{"compound": "ordered LaAl₀.₅Ga₀.₅", "space_group": "Cmcm, no. 63", "method": "r²SCAN", "density of states within about 0.4 eV of the Fermi energy [states/eV per atom]": 0.576, "polycrystalline shear modulus in the Voigt-Reuss-Hill approximation [GPa]": 36.83, "modulus of elasticity (Hill average) [GPa]": 91.13, "ΔH_mix relative to LaAl (Cmcm) and LaGa (Cmcm) [meV atom⁻¹]": -32.15, "Hill-averaged Poisson ratio": 0.237, "longitudinal wave velocity of the polycrystalline aggregate [km s⁻¹]": 4.214}
{"compound": "Sc₅PdNi₄", "space_group": "P4/mmm, no. 123", "system": "neutral vacancy on the Ni sublattice (site 2 of 2), 40-atom cell", "method": "PBEsol", "density of states within about 0.4 eV of the Fermi energy [states/eV per atom]": 0.706}
{"compound": "Sc₄RuRh₂Sn", "space_group": "R3̄m, no. 166", "system": "substitutional Bi on the Sn site, 1 in 4", "method": "r²SCAN", "density of states within about 0.4 eV of the Fermi energy [states/eV per atom]": 0.459}
{"compound": "TaWMo4RuIr", "space_group": "Pmm2", "method": "vdW-DF3-opt1", "density of states within about 0.4 eV of the Fermi energy [states/eV per atom]": 1.025, "ΔH_mix relative to W₂Mo₄RuIr (Pmmm) and Ta₂Mo₄RuIr (Pmmm) [meV atom⁻¹]": -4.414}
{"compound": "MnTi₂O₄", "space_group": "I4₁/amd, no. 141", "method": "r²SCAN", "density of states within about 0.4 eV of the Fermi energy [states/eV per atom]": 0.612, "near-EF spin polarization [%]": 19.25, "maximum local spin moment [μB]": 4.340}
{"compound": "La₆Al₂NO", "space_group": "Fm3̄m, no. 225", "system": "substitutional Zn on the Al site, 1 in 8", "method": "PBEsol", "density of states within about 0.4 eV of the Fermi energy [states/eV per atom]": 0.629}
{"compound": "Fe3Ga", "space_group": "Pm-3n", "system": "neutral Fe-on-Ga antisite, 32-atom cell", "method": "vdW-DF2", "density of states within about 0.4 eV of the Fermi energy [states/eV per atom]": 0.827, "near-EF spin polarization [%]": -13.60, "total spin moment ms of the cell [μB]": 54.54, "maximum local spin moment [μB]": 2.265}
{"compound": "Ta6Nb5", "space_group": "C2/m", "system": "neutral Nb vacancy (next to 3 Nb and 5 Ta), 33-atom cell", "method": "HSE06", "density of states within about 0.4 eV of the Fermi energy [states/eV per atom]": 1.069}
{"compound": "ordered SrMg₀.₅Zn₀.₅", "space_group": "P4/mmm, no. 123", "system": "substitutional Li on the Zn site, 10% Li", "method": "HSE06", "density of states within about 0.4 eV of the Fermi energy [states/eV per atom]": 0.716}
{"compound": "Nb₂Mo₄IrRh", "space_group": "Pm, no. 6", "method": "r²SCAN", "density of states within about 0.4 eV of the Fermi energy [states/eV per atom]": 1.001, "ΔH_mix relative to NbMo₂Ir (Ama2) and NbMo₂Rh (Ama2) [meV atom⁻¹]": -1.731}
{"compound": "Ta4FeP", "space_group": "P4/mcc", "system": "Nb substituting for Ta, 1 in 16", "method": "TM", "density of states within about 0.4 eV of the Fermi energy [states/eV per atom]": 0.815}
{"compound": "Zr₂VSi₂", "space_group": "P4/mbm, no. 127", "system": "neutral vacancy on the Zr sublattice, 30-atom cell", "method": "r²SCAN", "density of states within about 0.4 eV of the Fermi energy [states/eV per atom]": 0.691}
{"compound": "Ag7Sn", "space_group": "Fm-3m", "method": "PBEsol", "remark": "doubtful", "density of states within about 0.4 eV of the Fermi energy [states/eV per atom]": 0.293}
{"compound": "NiCu₁₁Sn₄", "space_group": "Pmm2, no. 25", "method": "AM05", "density of states within about 0.4 eV of the Fermi energy [states/eV per atom]": 0.304}
{"compound": "CaTi₂O₄", "space_group": "Cmcm, no. 63", "system": "substitutional Pd on the Ti site, 1 in 12", "method": "SCAN+rVV10", "density of states within about 0.4 eV of the Fermi energy [states/eV per atom]": 0.367}
{"compound": "AlGa₇P₄As₄", "space_group": "P1̄, no. 2", "method": "PBEsol", "density of states within about 0.4 eV of the Fermi energy [states/eV per atom]": 0.376, "highest Γ-point phonon frequency of the simulation cell [cm^-1]": 301.7, "ΔH_mix relative to Al₂PAs (C2/m) and Ga₂PAs (C2/m) [meV atom⁻¹]": 5.643}
{"compound": "Cu₇GaAl₄", "space_group": "P1̄, no. 2", "system": "neutral Ga on the Al site (next to 4 Al and 8 Cu), 24-atom cell", "method": "LDA", "density of states within about 0.4 eV of the Fermi energy [states/eV per atom]": 0.231}
{"compound": "Ru₁₂AlGa₂", "space_group": "I4/m, no. 87", "method": "PBEsol", "density of states within about 0.4 eV of the Fermi energy [states/eV per atom]": 1.163, "ΔH_mix relative to Ru₄Ga (I4/m) and Ru₄Al (I4/m) [meV atom⁻¹]": -1.146}
{"compound": "Ti₃TaRu₃Co", "space_group": "P4mm, no. 99", "system": "neutral vacancy on the Ru sublattice (next to 1 Co, 5 Ru, 4 Ta and 4 Ti), 32-atom cell", "method": "r²SCAN", "density of states within about 0.4 eV of the Fermi energy [states/eV per atom]": 0.443, "near-EF spin polarization [%]": 31.28, "total spin moment ms of the cell [μB]": 6.178, "maximum local spin moment [μB]": 1.619}
{"compound": "SnTe₂", "space_group": "P3̄m1, no. 164", "system": "neutral Te on the Sn site, 27-atom cell", "method": "MS2", "density of states within about 0.4 eV of the Fermi energy [states/eV per atom]": 0.521}
{"compound": "Cu3SeSCl2", "space_group": "C2", "method": "v2-sregTM", "density of states within about 0.4 eV of the Fermi energy [states/eV per atom]": 0.849}
{"compound": "Ir₂Al₈Ge", "space_group": "C2/m, no. 12", "system": "substitutional Sn on the Al site (15-fold site), 12.5% Sn", "method": "HSE03", "density of states within about 0.4 eV of the Fermi energy [states/eV per atom]": 0.171}
{"compound": "Ta₂NbMo₃", "space_group": "P4/mmm, no. 123", "method": "HSE06", "density of states within about 0.4 eV of the Fermi energy [states/eV per atom]": 0.645}
{"compound": "Sc2FeC2", "space_group": "C2/m", "system": "Mn substituting for Fe, 1 in 6", "method": "r²SCAN", "remark": "doubtful", "density of states within about 0.4 eV of the Fermi energy [states/eV per atom]": 0.436, "near-EF spin polarization [%]": -11.22, "total spin moment ms of the cell [μB]": 4.014, "maximum local spin moment [μB]": 2.060}
{"compound": "NiRhAgCu₃", "space_group": "I4/mmm, no. 139", "method": "PBEsol", "density of states within about 0.4 eV of the Fermi energy [states/eV per atom]": 1.110, "near-EF spin polarization [%]": -18.47, "maximum local spin moment [μB]": 0.377, "ΔH_mix relative to Rh₂AgCu₃ (P4/mmm) and Ni₂AgCu₃ (P4/mmm) [meV atom⁻¹]": 4.820}
{"compound": "Ti₄AlGeC₂", "space_group": "P6̄m2, no. 187", "system": "neutral vacancy on the Ge sublattice, 32-atom cell", "method": "LDA", "density of states within about 0.4 eV of the Fermi energy [states/eV per atom]": 0.500}
{"compound": "TiTaRu₄Al₂", "space_group": "P4/mmm, no. 123", "system": "neutral vacancy on the Al sublattice (site 2 of 2), 32-atom cell", "method": "PBEsol", "density of states within about 0.4 eV of the Fermi energy [states/eV per atom]": 0.718}
{"compound": "ZrTa₂Pt₂Se₁₀", "space_group": "P3m1, no. 156", "system": "substitutional Bi on the Pt site (site 2 of 2), 1 in 6", "method": "HSE06+D3(BJ)", "density of states within about 0.4 eV of the Fermi energy [states/eV per atom]": 0.277}
{"compound": "Al₃N₂As", "space_group": "P6₃mc, no. 186", "system": "neutral interstitial H, 48-atom cell", "method": "HSEsol", "density of states within about 0.4 eV of the Fermi energy [states/eV per atom]": 0.056}
{"compound": "hexagonal TiB₂", "system": "substitutional Pb on the Ti site, 25% Pb", "method": "MS2", "density of states within about 0.4 eV of the Fermi energy [states/eV per atom]": 0.265}
{"compound": "Y₄CS₃", "space_group": "I4/mmm, no. 139", "method": "WC", "density of states within about 0.4 eV of the Fermi energy [states/eV per atom]": 0.300}
{"compound": "Co3Pd2", "space_group": "P3m1", "system": "Ag substituting for Pd (site 2 of 4), 25% Ag", "method": "LDA", "density of states within about 0.4 eV of the Fermi energy [states/eV per atom]": 1.071, "near-EF spin polarization [%]": -57.94, "total spin moment ms of the cell [μB]": 10.98, "maximum local spin moment [μB]": 1.883}